First-principles data

InGaAlP$_{3}$ (space group P3m1) was studied in DFT (PBEsol) (remark: doubtful), where its static dielectric constant equals 12.4.
NaSrSCl (space group R3m) was studied in DFT (PBEsol), where its static dielectric constant equals 8.6.
When Ba2ScSbO6 (tetragonal) is measured, the static permittivity is 24.3 (at 1 MHz). Ba$_{2}$ScSbO$_{6}$ (space group Fm$\bar{3}$m) was studied in DFT (PBEsol), where its static dielectric constant equals 23.0.
Within DFT (PBEsol), In2Al5P3As4 (space group R3m) (-1.5% uniaxial strain along [0001]) is found to have a static dielectric constant of 12.0.
Ti$_{2}$GeO$_{6}$ (space group P$\bar{3}$1m) was studied in DFT (PBEsol), where its static dielectric constant equals 70.8.
In the lab, MgS (rock salt, Fm-3m) shows a static permittivity of 11. MgS (space group R3m) was studied in r2SCAN+D4, where its static dielectric constant equals 6.2.
Sc$_{2}$SnSe$_{4}$ (space group C2/m) was studied in DFT (r2SCAN) (remark: doubtful), where its static dielectric constant equals 48.7.
Within DFT (PBEsol), AlGa5N6 (space group R3) is found to have a static dielectric constant of 10.1.
KTlPb$_{2}$Cl$_{6}$ (space group R3) ((10$\bar{1}$0) plane strained biaxially by +2%) was studied in DFT (r2SCAN), where its static dielectric constant equals 19.4.
Within DFT (PBEsol), LuH$_{2}$S$_{2}$Cl (space group P2$_{1}$/m) is found to have a static dielectric constant of 8.1.
Mg$_{2}$SnGeO$_{6}$ (space group C2/m) was studied in DFT (r2SCAN), where its static dielectric constant equals 18.2.
Within DFT (PBEsol), CaMg$_{2}$CdO$_{4}$ (space group Cmmm) ((001) plane strained biaxially by -1.5%) is found to have a static dielectric constant of 26.5.
B$_{2}$PAs (space group I$\bar{4}$2d) (uniaxially strained by -1.5% along [110]) was studied in r2SCAN+D3(BJ), where its static dielectric constant equals 9.2.
Mg$_{2}$Zn$_{4}$S$_{2}$TeSe$_{3}$ (space group C2) was studied in DFT (r2SCAN), where its static dielectric constant equals 8.6.
Within DFT (r2SCAN), MgCd$_{3}$S$_{3}$Se (space group P3m1) is found to have a static dielectric constant of 8.4.
PbZn$_{4}$Te$_{2}$Se$_{3}$ (space group Cm) (fixed PbCd$_{4}$Te$_{2}$Se$_{3}$ cell) was studied in DFT (r2SCAN), where its static dielectric constant equals 16.0.